DFT results

crystal & system & theory & remark & result \\
\hline
SiF$_{4}$ + Si$_{2}$H$_{6}$ → SiH$_{3}$SiF$_{3}$ + SiH$_{3}$F (silylation, gas phase) & - & CCSD(T)//ωB97X-D3(BJ) & not checked against measurements & reaction enthalpy ΔH$_{r}$ (298 K) 33.2 kJ mol⁻¹ \\
gaseous FeCl(CO)⁺ & quintet, cation of: carbonylchloroiron & ωB97X-D3(BJ) & - & harmonic normal-mode frequency no. 1 of 6 counted from the lowest 18 cm⁻¹; harmonic normal-mode frequency no. 2 of 6 counted from the lowest 255 cm⁻¹; harmonic normal-mode frequency no. 3 of 6 counted from the lowest 268 cm⁻¹; harmonic normal-mode frequency no. 4 of 6 counted from the lowest 269 cm⁻¹; harmonic normal-mode frequency no. 5 of 6 counted from the lowest 516 cm⁻¹; harmonic normal-mode frequency no. 6 of 6 counted from the lowest 2377 cm⁻¹ \\
surface reaction SiH$_{2}$Cl(a) → SiH$_{2}$(a) + Cl(a) on the Si termination of hexagonal MoSi$_{2}$(10$\bar{1}$1) & - & r2SCAN+rVV10//rev-vdW-DF2 & not checked against measurements; a pose with a barely broken bond is lower & surface reaction energy ΔE, each adsorbate in its own cell -0.70 eV \\
amorphous ternary oxide containing indium and zinc in a mole ratio of 1 to 1 & O atom (bonded to 3 In; to 4 In without the defect; 2.84 Å from the defect) at interstitial H (charge -1; as H on metal; nearest metals In at 1.7 Å, In at 1.9 Å, In at 2.7 Å, In at 2.8 Å and In at 3.4 Å) & LAK on r2SCAN geometries & such values missed their lab check; a learned potential made the glass; usually not the lowest form at this charge & nuclear quadrupole coupling constant C_Q of ¹⁷O 3.67 MHz \\
the gas-phase dissociative ionization e⁻ + Hf(O)H → HfH⁺ + O + 2 e⁻ & - & CCSD(T)//ωB97X-D3(BJ) & not checked against measurements & thermodynamic threshold energy at 0 K 14.58 eV \\
gas-phase reaction [PbI2]2 → 2 PbI2 & - & PBE0-D3(BJ) & not checked against measurements & ΔH$_{diss}$ at 298 K 118.6 kJ mol⁻¹; entropy change of the reaction at 298 K and 1 bar 183 J/(mol K) \\
gas-phase reaction InMe2(SiMe3) → InMe2 + SiMe3 & - & CCSD(T)//PBE0-D3(BJ) & not checked against measurements & BDE_298 257.9 kJ mol⁻¹ \\
amorphous Si3N4 with 4.3 NH2 and 4.3 NH per nm² & reaction N-H* + MoCp2H2 → N-MoH2(C5H5)* + CpH (MoCp2H2 = bis(cyclopentadienyl)dihydridomolybdenum), 1.16 nm² cell & rev-vdW-DF2//r2SCAN+rVV10 & not checked against measurements; its edge-sharing tetrahedra may be unusually reactive; one patch of a glass that a learned potential made; the slab has a lower form & energy of the adsorbed products relative to the separated reactants 0.57 eV; E(separated products) − E(separated reactants) 1.73 eV; ΔE, separated reactants → separated products, annealed surface 1.35 eV; product desorption energy 1.16 eV \\
an O vacancy near the interface of amorphous Al2O3 on amorphous InGaZnO4 & 0.2 Å into the amorphous InGaZnO4 from interface 1, total charge 0, reaction: the O vacancy + H2 → 2 H on its cations & r2SCAN & one path at one site in one model; not checked against measurements & reaction energy 0.46 eV \\
gas-phase reaction ReCp(CO)2(N2) → ReCp(CO)2 + N2 & - & a collision-limit estimate on PBE0-D3(BJ) & not checked against measurements & log10 of an upper bound on the high-pressure rate constant in s⁻¹ at 200 °C -0.2; log10 of an upper bound on the high-pressure rate constant in s⁻¹ at 300 °C 2.9; log10 of an upper bound on the high-pressure rate constant in s⁻¹ at 400 °C 5.0 \\
amorphous SiO$_{2}$ film surface with an areal OH density of 4.1/nm² & reaction O-H* + Ru(EtCp)(dmpd) → O-Ru(EtCp)* + Hdmpd (Ru(EtCp)(dmpd) = (2,4-dimethylpentadienyl)(ethylcyclopentadienyl)ruthenium) at a full inhibitor layer of butylphosphonic acid (bound by BuPO3H2 + OH* → PC4H10O3* + H2O; 3.4 per nm²), less one molecule per cell,, 1.45 nm² cell & rev-vdW-DF2//r2SCAN+rVV10 & not checked against measurements; one patch of a glass that a learned potential made; the slab has a lower form & energy of the adsorbed products relative to the separated reactants 0.86 eV; E(separated products) − E(separated reactants) 1.02 eV \\
otherwise hydrogen-covered 4H-SiC(11$\bar{2}$0) & reaction Br* + H* → HBr(g) (recombinative desorption) at two bonded surface atoms (Si-Br and C-H), 1.07 nm² cell & r2SCAN+rVV10 & not checked against measurements & reaction energy ΔE$_{r}$ to the isolated products 4.02 eV; surface reaction energy excluding product desorption 3.65 eV; E$_{des}$ of the gaseous product 0.37 eV \\